crystal; space group; system; theory; remark; result; observed
Sc4In3AlN8; R3m, No. 160; neutral vacant indium site (site 1 of 3), 48 atoms per supercell; mBEEF; doubtful: the moment doesn't fit the electron count, so bands are partly filled on this k-mesh; "theoretical widest DOS gap near the Fermi level EF 1.072 eV; theoretical E_gap (HOMO-LUMO) 0.000 eV"; -
Ga2Te5; Cmc21; sheet, 1 layer; HSE06+D3; -; ionization potential 5.3 eV; -
Zr2Ti3Ni2; C2/m, No. 12; -; r2SCAN+rVV10; -; heat of formation -0.2 eV/atom; -
La4Y4Sc; I4/mmm; (101) surface, 9.1 Å film; PBEsol+SOC; -; surface formation energy 1.1 J/m²; -
CsKCd2Sb2; P-3m1; (11-20) surface, 7.2 Å film; PBEsol+D3(BJ); doubtful: it includes the strain energy of another functional's geometry; surface formation energy 0.6 J/m²; -
SiGe; Cm, No. 8; silicon-site phosphorus (next to 3 Ge and 1 Si), site fraction 1/18; mBJ; -; "theoretical widest DOS gap near the Fermi level EF 0.999 eV; theoretical E_gap (HOMO-LUMO) 0.000 eV"; Si0.5Ge0.5 (alloy, amorphous): optical gap = 1.43 eV (film, hydrogenated a-Si,Ge:H, about 50 at.% Ge, magnetron sputtered, Tauc plot)
Ta3Al2C; P4_132, No. 213; carbon-site boron, site fraction 1/4; PET-MAD-S 1.6 (machine-learned potential); -; energy of substitution 0.4 eV; -
RhAl8; I4/mmm, No. 139; (100) surface plane, film 8.4 angstroms in thickness; PBEsol; -; workfunction 4.0 eV; -